Calculations on hexagonal Al$_2$CuAgO$_4$ (space group #187) with LDA+U yield an effective mass of electrons of 0.61 m_e.
With LDA, we obtain for trigonal PtZrVS$_6$ (space group #156) a net magnetic moment μ of 0.1 Bohr magnetons per atom.
Calculations on AgAu5Sn2 (space group I4/mmm) with LDA (remark: doubtful: it includes the strain energy of another functional's geometry) yield a formation energy of 0.0 eV atom⁻¹.
Calculations on rhombohedral ordered Cd$_{0.25}$Mg$_{0.75}$S$_{0.75}$Se$_{0.25}$ (space group #160) with PBEsol yield an elastic tensor component C$_{13}$ of 38.14 GPa, an elastic tensor component C$_{33}$ of 89.45 GPa, an elastic tensor component C$_{44}$ of 14.50 GPa, a ν (Hill average) of 0.361, an isotropic aggregate V$_P$ of 5.007 km s⁻¹ and a polycrystalline shear wave velocity of 2.337 km s⁻¹.
With HSE06, we obtain for cubic PdHfBa$_2$O$_6$ (space group #225) a theoretical minimum direct band gap of 2.628 eV.
With rev-vdW-DF2, we obtain for tetragonal InPdCa$_2$ (space group #123) a formation energy of -0.6 eV atom⁻¹.
Calculations on tetragonal NiRb$_2$Br$_5$ (space group #107) with r²SCAN yield a net magnetic moment μ of 0.1 Bohr magnetons per atom.
Calculations on orthorhombic ordered HfS$_{0.5}$Se$_{0.5}$Te (space group #44) with MACE-MPA-0 (machine-learned potential) yield a volume per atom of 29 A^3/atom.